First-principles data

With rev-vdW-DF2, we obtain for the band of the C-C stretch of CH bonded to two C (mixed with the bend of CH bonded to two C; the 3rd highest in wavenumber of 4 such; one mode per cell) at the reacting site after the step O-H* + SiPh(OMe)3 → O-SiPh(OMe)2* + MeOH on α-cristobalite SiO$_{2}$(101) surface with 4.9 single silanol groups per nm² (1.6 nm² supercell) (remark: the product may have lower forms) a mean length of the bonds involved in the stretch of 1.405 angstrom.

With PBEsol, we obtain for the band of the symmetric C-H stretch of CH2 bonded to two C (one mode per cell) at the reacting site after the step N-H* + Si(nPr)(OMe)3 → N-Si(nPr)(OMe)2* + MeOH on (0001) surface of β-Si$_{3}$N$_{4}$ bearing 6.0 NH$_{2}$ and 6.0 NH per square nanometer (1.5 nm² supercell) (remark: the product may have lower forms) a mean length of the bonds involved in the stretch of 1.106 angstrom.

Calculations on the band of the C-C stretch of CH bonded to two C and two Ru (mixed with the Ru-C stretch of C bonded to two C and four Ru; bend of CH bonded to two C and two Ru; the lower in wavenumber of 2 such; one mode per cell) at the reacting site after the step RuCp2 → C10H9Ru* + H* (RuCp2 dissociates at a C-H bond of a ring) on clean Ru(0001) (1.0 nm² supercell) with rev-vdW-DF2 (remark: the product may have lower forms) yield a mean length of the bonds involved in the stretch of 1.506 angstrom.

Calculations on the band of the symmetric Ge-H stretch of GeH3 bonded to Sn (one mode per cell) at the reacting site after the step Ge2H6(g) → GeH3* + GeH3* (at the two atoms of one dimer (bare Si and bare Sn)) on otherwise H-covered Si(001)-2×1 (2.4 nm² cell) with rev-vdW-DF2 (remark: the product may have lower forms) yield a mean length of the bonds involved in the stretch of 1.541 angstrom.

Calculations on the band of the symmetric Co-N stretch of NH bonded to C and two Co (mixed with the motion of the slab's own bonds; one mode per cell) at the reacting site after the step aniline → NHPh* + H* (aniline dissociates at a bond to H) on clean Co(0001) (0.8 nm² supercell) with PBEsol (remark: the product may have lower forms) yield a mean length of the bonds involved in the stretch of 2.082 angstrom.

With PBEsol, we obtain for the band of the Hf-N stretch of NH bonded to C and Hf (mixed with the skeletal bend at CH bonded to two C; bend of NH bonded to C and Hf; the higher in wavenumber of 2 such; one mode per cell) at the reacting site after the step OH* + aniline → NHPh* + H2O on hydroxylated monoclinic HfO$_{2}$(-111) with terminal and bridging OH densities of 2.3 and 2.3 nm⁻² respectively (1.3 nm² supercell) (remark: the product may have lower forms) a mean length of the bonds involved in the stretch of 2.133 angstrom.

With PBEsol, we obtain for the band of the antisymmetric N-C stretch of CH3 bonded to N (mixed with the rock of CH3 bonded to N; one mode per cell) at the reacting site before the step NMe2* → NMe* + CH3* (earlier: NMe2 is adsorbed alone) on clean Mo(110) (1.1 nm² supercell) a mean length of the bonds involved in the stretch of 1.464 angstrom.

With PBEsol, we obtain for the band of the symmetric C-H stretch of CH3 bonded to Si (3 modes per cell) at the reacting site after the step SiMe3(NMe2) → SiMe3* + NMe2* on clean Al(111) (1.1 nm² supercell) (remark: the product may have lower forms) a mean length of the bonds involved in the stretch of 1.105 angstrom.

Calculations on the band of the C-H stretch of CH3 bonded to N (the higher in wavenumber of 2 such; 2 modes per cell) at the reacting site after the step SiMe3* → SiMe2* + Me* (earlier: SiMe3(NMe2) dissociates at its bond to NMe2) on bare Ir(111) (1.0 nm² cell) with rev-vdW-DF2 (remark: the product may have lower forms) yield a mean length of the bonds involved in the stretch of 1.106 angstrom.

With r2SCAN+rVV10, we obtain for the band of the symmetric N-C stretch of CH2 bonded to C and N (mixed with the N-Si stretch of SiH2 bonded to N and O; rock of CH3 bonded to C; the lower in wavenumber of 2 such; one mode per cell) at the reacting site before the step O-SiH2(NEt2)* + H2O → O-SiH2(OH)* + HNEt2 (earlier: SiH2(NEt2)2 binds at O-H and loses NEt2 as HNEt2) on amorphous InGaZnO4 with 6.9 OH per nm² (1.2 nm² cell) (remark: one small patch, and a learned potential made the glass) a mean length of the bonds involved in the stretch of 1.472 angstrom, a Cartesian spring constant between the bonded atoms along the internuclear axis of 17.3 eV/Å² and a contribution of the assigned motion to the band of 38 %.

Calculations on the band of the C-H stretch of CH bonded to two C and Rh (the lower in wavenumber of 2 such; one mode per cell) at the reacting site after the step RuCp2 → Ru(C5H5)* + C5H5* on clean Rh(111) (1.0 nm² supercell) with rev-vdW-DF2 (remark: the product may have lower forms) yield a mean length of the bonds involved in the stretch of 1.098 angstrom.

With rev-vdW-DF2, we obtain for the band of the O-H stretch of hydrogen-bonded OH bonded to three Al (the 2nd highest in wavenumber of 3 such; one mode per cell) at the reacting site after the step O-H* + SiMe3(NMe2) → O-SiMe3* + HNMe2 on hydroxyl-covered α-Al$_{2}$O$_{3}$(1-102) with terminal OH at 4.1/nm² and bridge-bonded OH at 4.1/nm² (1.2 nm² supercell) (remark: the product may have lower forms) a mean length of the bonds involved in the stretch of 1.027 angstrom.

Calculations on the band of the O-H stretch of weakly hydrogen-bonded OH bonded to Al (3 modes per cell) at the reacting site before the step O-H* + Hf(NMe2)4 → O-Hf(NMe2)3* + HNMe2 on AlN(10-10) with 1 ML OH atop surface Al and 1 ML H atop surface N (one per site) (0.9 nm² supercell) with PBEsol yield a mean length of the bonds involved in the stretch of 0.977 angstrom.